Calculated properties

formula	system	method	remark	molecular adsorption energy (negative if bound) [eV]
clean silicon (100) surface with p(2×2) ordering of buckled dimers	methylsilane adsorbed, surface cell area 1.18 nm²	optB88-vdW//r²SCAN+rVV10	not checked against measurements	-0.61